DFT results

MgSc₂Zn (P4mm, tetragonal) was studied in WC, where its density of states within about 0.2 eV of the Fermi level equals 1.115 states/eV per atom and its mean Fermi velocity equals 2.826 10⁵ m/s.